DFT results

- ScInGaAlO₆ (R3, #146): PBEsol speed of sound (longitudinal, polycrystalline) 6.677 km/s, shear sound speed (polycrystalline) 3.793 km/s, Debye characteristic temperature from elastic data 576.5 K
- Fe₃Pt₂Ni (C2/m, #12): PBEsol speed of sound (longitudinal, polycrystalline) 5.092 km/s, shear sound speed (polycrystalline) 2.624 km/s, Debye characteristic temperature from elastic data 374.8 K